r2SCAN gives Ti₅Ge₃ [P6₃/mcm] a lattice constant a of 7.566 Å and a lattice constant c of 5.207 Å. In the lab, it shows a = 7.552, c = 5.234 Å (Mn5Si3 type (D8_8), X-ray diffraction).